Calculated properties

TiRh5 in Cmmm, uniaxial [001] strain of -2%
functional: HSE06
volume: 13.6 Å³/atom

NbZr2CN2 in Imm2
functional: r2SCAN+rVV10
volume: 11.8 Å³/atom

KLa2FeO6 in R-3
functional: r2SCAN+rVV10
volume: 13.8 Å³/atom

alpha-ThSi2-type LaSi2 in I41/amd
functional: GGA-PBEsol
volume: 21.0 Å³/atom

Sn5Si3 in Cm
functional: WC
volume: 29.3 Å³/atom

MgCd2STe2 in C2
functional: PET-OMAD-S (machine-learned potential)
volume: 27.0 Å³/atom

LaZnAl in Imm2, under biaxial strain of -2% in the (001) plane
functional: r2SCAN+SOC
volume: 22.5 Å³/atom

In4As2NP in Cm
functional: PET-MAD-S 1.6 (machine-learned potential)
volume: 24.1 Å³/atom